First-principles data

According to r²SCAN, cubic CdSc<sub>2</sub>O<sub>4</sub> [Fd-3m] has a static ε<sub>r</sub> of 15. At the r²SCAN level, cubic Ba<sub>2</sub>AlTaO<sub>6</sub> [Fm-3m] (P = 4 GPa) shows a static ε<sub>r</sub> of 21. At the GGA-PBEsol level, monoclinic Cd<sub>2</sub>MgHg<sub>2</sub>ZnS<sub>6</sub> [Cm] (remark: doubtful) shows a static ε<sub>r</sub> of 11. At the r²SCAN level, cubic BaLa<sub>2</sub>S<sub>4</sub> [Fd-3m] shows a static ε<sub>r</sub> of 13. At the r²SCAN level, trigonal Ba<sub>2</sub>H<sub>3</sub>Br [P-3m1] shows a static ε<sub>r</sub> of 11. According to GGA-PBEsol, tetragonal CuInGa<sub>4</sub>S<sub>8</sub> [P-42m] (remark: doubtful) has a static ε<sub>r</sub> of 11. At the GGA-PBEsol level, hexagonal LiY<sub>2</sub>C<sub>3</sub>O<sub>9</sub>F [P-6m2] shows a static ε<sub>r</sub> of 15. According to DFT-LDA, tetragonal Bi<sub>3</sub>O<sub>4</sub>Br [P4/mmm] has a static ε<sub>r</sub> of 32.